Computed values

We ran PBEsol on Si: the Si(001) surface with 1 B, 1 Ge and 1 Si added, structure 4c62e3 and found that its energy change from the start is -0.09 eV.